We ran HSE06@PBE on GaAl2As3 (space group P3m1) (+0.8% uniaxial strain along [1-100]) and found that its calculated band gap is 1.83 eV.
We ran HSE06@PBE on ordered GaP0.5As0.5 (space group Cm, No. 8) and found that its calculated band gap is 1.68 eV. Measurements on GaP0.5As0.5 (alloy, F-43m) find a band gap of 2.05 eV.